{"compound": "LaRhGa", "space_group": "No. 129", "system": "neutral La vacancy, supercell of 24 atoms", "method": "DFT (PBEsol)", "DOS near EF (about ±0.4 eV) [states/eV per atom]": 0.672}